DFT results

We ran BLYP on a neutral Sc vacancy (site 3 of 3) in Sc5InN6 (P-3m1) (48-atom cell) (remark: doubtful: the moment doesn't fit the electron count, so bands are partly filled on this k-mesh) and found that its net spin magnetic moment per cell is 0.875 μB and its maximum local spin moment is 0.110 μB.

When the neutral point defect Va<sub>S</sub> (next to 1 Hf and 2 Ti) in Hf<sub>2</sub>S<sub>6</sub>Ti (#12) (periodic cell with 27 atoms) is calculated with rev-vdW-DF2 (remark: doubtful: the moment doesn't fit the electron count, so bands are partly filled on this k-mesh), the net spin magnetic moment per cell is 1.572 μB and the maximum local spin moment is 0.487 μB.

When the point defect C<sub>N</sub> (next to 1 In, 3 Sc and 2 Y) in InN<sub>4</sub>Sc<sub>2</sub>Y (#119) (substitution level 1/16) is calculated with DFT-r2SCAN (remark: doubtful), the net spin magnetic moment per cell is 0.481 μB and the maximum local spin moment is 0.178 μB.

When Al substituting for Sn (site 2 of 2) in PbSn2C3 (P3m1) (1 in 8) is calculated with WC (remark: doubtful), the net spin magnetic moment per cell is 0.181 μB and the maximum local spin moment is 0.019 μB.

When As substituting for Si (next to 4 Si) in GeSi2 (P3m1) (1 in 16) is calculated with DFT (LDA) (remark: doubtful: the moment doesn't fit the electron count, so bands are partly filled on this k-mesh), the net spin magnetic moment per cell is 0.524 μB and the maximum local spin moment is 0.031 μB.

We ran DFT-PBE on the point defect N<sub>O</sub> (site 2 of 2) in BaO<sub>3</sub>Zr (#65) (+0.8% equibiaxial strain parallel to (110), N doping level 16.7%) and found that its net spin magnetic moment per cell is 1 μB and its maximum local spin moment is 0.502 μB.

When a vanadium dopant on a Hf site in GeHfO<sub>4</sub> (#15) (substitution level 1/4) is calculated with LDA+U (remark: doubtful), the net spin magnetic moment per cell is 1 μB.

We ran DFT-PBE on the point defect Mg<sub>Li</sub> in CdLi<sub>2</sub>Mn<sub>3</sub>O<sub>8</sub> (#166) (substitution level 1/4) and found that its net spin magnetic moment per cell is 17 μB and its maximum local spin moment is 2.344 μB.

We ran DFT-PBEsol on Fe substituting for Al in rhombohedral LaAlO3 (R-3c) (1 in 8) and found that its net spin magnetic moment per cell is 1 μB and its maximum local spin moment is 0.892 μB.

When a neutral B-on-Cu antisite in CuBS2 (I-42d) (32-atom cell) is calculated with DFT-PBEsol (remark: doubtful), the net spin magnetic moment per cell is 0.370 μB and the maximum local spin moment is 0.058 μB.

When the point defect Ag<sub>Cd</sub> (site 1 of 2) in CdMgO<sub>3</sub>Zn (#8) (with 16.7% silver) is calculated with DFT-r2SCAN, the net spin magnetic moment per cell is 1 μB and the maximum local spin moment is 0.336 μB.

We ran DFT (LDA) on the point defect Co<sub>Al</sub> in rhombohedral AlF<sub>3</sub> (substitution level 1/8) and found that its net spin magnetic moment per cell is 4 μB and its maximum local spin moment is 3.168 μB.

We ran revPBE+D3(BJ) on the point defect I<sub>Se</sub> in ordered GaSe<sub>0.25</sub>S<sub>0.75</sub> (#156) (substitution level 1/4) (remark: doubtful: the moment doesn't fit the electron count, so bands are partly filled on this k-mesh) and found that its net spin magnetic moment per cell is 0.876 μB and its maximum local spin moment is 0.122 μB.

When the neutral point defect H<sub>i</sub> in LuO<sub>2</sub>Rb (#166) (periodic cell with 28 atoms) is calculated with r2SCAN+D4, the net spin magnetic moment per cell is 1 μB and the maximum local spin moment is 0.076 μB.

When the point defect In<sub>Si</sub> (site 5 of 5) in GePbSi<sub>14</sub> (#111) (substitution level 1/28) is calculated with DFT-HSE06 (remark: doubtful), the net spin magnetic moment per cell is 0.999 μB.

We ran DFT-PBEsol on the point defect Bi<sub>Ti</sub> in ordered Hf<sub>0.25</sub>Zr<sub>0.5</sub>Ti<sub>0.25</sub>O<sub>2</sub> (#6) (substitution level 1/4) (remark: doubtful: the moment doesn't fit the electron count, so bands are partly filled on this k-mesh) and found that its net spin magnetic moment per cell is 0.577 μB and its maximum local spin moment is 0.091 μB.

When the neutral point defect Cu<sub>i</sub> in Ba<sub>2</sub>HfO<sub>4</sub> (#139) (periodic cell with 35 atoms) is calculated with PBE+U (remark: doubtful: the moment doesn't fit the electron count, so bands are partly filled on this k-mesh), the net spin magnetic moment per cell is 0.610 μB and the maximum local spin moment is 0.050 μB.

When the point defect Hg<sub>Al</sub> in AlCsO<sub>2</sub> (#141) (1-in-8 doping, with -1% equibiaxial strain parallel to (001)) is calculated with DFT (LDA), the net spin magnetic moment per cell is 1 μB and the maximum local spin moment is 0.119 μB.

When the point defect Hg<sub>In</sub> in InLiO<sub>2</sub> (#141) (substitution level 1/8) is calculated with DFT-r2SCAN, the net spin magnetic moment per cell is 1 μB and the maximum local spin moment is 0.164 μB.

We ran DFT (LDA) on the point defect N<sub>O</sub> (3-fold site) in HO<sub>2</sub>Sc (#36) (with 25% nitrogen) and found that its net spin magnetic moment per cell is 1 μB and its maximum local spin moment is 0.731 μB.

When a neutral F interstitial in GeSi3O8 (C2) (24-atom cell) is calculated with PBEsol+U, the net spin magnetic moment per cell is 1 μB and the maximum local spin moment is 0.334 μB.

When the neutral point defect Va<sub>Li</sub> (next to 4 Bi and 4 Li) in cubic BiLi<sub>3</sub> (periodic cell with 32 atoms) is calculated with PBEsol0 (remark: doubtful), the net spin magnetic moment per cell is 0.249 μB and the maximum local spin moment is 0.037 μB.

We ran DFT-r2SCAN on the point defect Sn<sub>Al</sub> in Al<sub>2</sub>LaO<sub>6</sub>Y (#155) (substitution level 1/8) and found that its net spin magnetic moment per cell is 1 μB and its maximum local spin moment is 0.139 μB.

We ran DFT-r2SCAN on the point defect Te<sub>Br</sub> in AuBr (#70) (1-in-16 doping, with +2% equibiaxial strain parallel to (110)) and found that its net spin magnetic moment per cell is 1 μB and its maximum local spin moment is 0.306 μB.